First-principles data

| Compound | Symmetry | Method | Formation energy from the elements [eV atom⁻¹] |
|---|---|---|---|
| BaSbI | P4/nmm | r²SCAN+rVV10 | -1.5 |